According to r2SCAN with HSE06 band edges, a B-on-N antisite in monoclinic Ga$_7$BN$_8$ (Cm) (site 4b at 0.08 0.28 0.53) (remark: further charges may be stable) has a N$_{unpaired}$ (q = +2) of 0.00, a N$_{unpaired}$ (q = -1) of 1 and a N$_{unpaired}$ (q = -2) of 0.00.
At the r2SCAN with HSE06 band edges level, Al incorporated on the Zn sublattice in monoclinic BaZn$_2$(PO$_4$)$_2$ (P2$_1$/c) (site 4e at 0.09 0.68 0.06) shows a N$_{unpaired}$ (q = +1) of 0.00, a N$_{unpaired}$ (q = 0) of 1 and a N$_{unpaired}$ (q = -1) of 0.00.
At the r2SCAN with HSE06 band edges level, S vacancy in Cu2CdSiS4 (Pmn21) (site 4b at 0.22 0.84 0.87) shows a N$_{unpaired}$ (q = +2) of 0.00, a N$_{unpaired}$ (q = 0) of 0.00, a N$_{unpaired}$ (q = -1) of 1 and a N$_{unpaired}$ (q = -2) of 0.00.
According to r2SCAN with HSE06 band edges, a vacancy on the Mg sublattice in bridgmanite (MgSiO$_3$) (remark: further charges may be stable) has a N$_{unpaired}$ (q = +3) of 1, a N$_{unpaired}$ (q = +2) of 0.00, a N$_{unpaired}$ (q = -1) of 1 and a N$_{unpaired}$ (q = -2) of 0.00.